{"formula": "beta-Si₃N₄", "case": "point defect Cᵢ, spin state with total moment 1 μB for defect charge -1 and 0 μB for defect charge -2, metastable form of the defect at charge -1", "xc": "DFT-r2SCAN", "mass-weighted displacement ΔQ between the charge states (-1/-2) [amu^½ Å]": 3.04, "largest displacement of an atom between the charge states (-1/-2) [Å]": 0.54}
{"formula": "m-HfO₂", "case": "point defect Au_Hf, M_tot = 1 μ_B at q = +2, M_tot = 0 μ_B at q = +1", "xc": "DD-r2SCAN", "mass-weighted displacement ΔQ between the charge states (+2/+1) [amu^½ Å]": 3.14, "largest displacement of an atom between the charge states (+2/+1) [Å]": 0.13}
{"formula": "4H-SiC", "sg": "P6₃mc", "case": "point defect V_Si, Si_k site, net magnetic moment 2 μB when the charge is -2 and 1 μB when it is -3", "xc": "DD-r2SCAN", "mass-weighted displacement ΔQ between the charge states (-2/-3) [amu^½ Å]": 0.73, "largest displacement of an atom between the charge states (-2/-3) [Å]": 0.07}